{"formula": "cubic BiPd₂Lu", "sg": "Fm3̄m", "xc": "r²SCAN", "theoretical density [g/cc]": 12.51, "atomization energy per atom [eV/atom]": 4.43, "total density of states (TDOS) at EF [per eV per atom]": 0.23}
{"formula": "cubic Ni₈Mn₁₅Si₆", "sg": "Fm3̄m", "xc": "r²SCAN+rVV10", "theoretical density [g/cc]": 6.69, "formation energy with respect to competing phases [meV/atom]": 103, "atomization energy per atom [eV/atom]": 4.45, "total density of states (TDOS) at EF [per eV per atom]": 0.59}
{"formula": "rhombohedral AlRhB₂O₆", "sg": "R3̄", "xc": "r²SCAN+rVV10", "theoretical density [g/cc]": 4.89, "formation energy with respect to competing phases [meV/atom]": 5, "atomization energy per atom [eV/atom]": 6.33}
{"formula": "monoclinic InPt₂Y₂", "sg": "C2/c", "case": "spin polarisation off", "xc": "r²SCAN", "theoretical density [g/cc]": 10.34, "atomization energy per atom [eV/atom]": 5.54, "total density of states (TDOS) at EF [per eV per atom]": 0.56}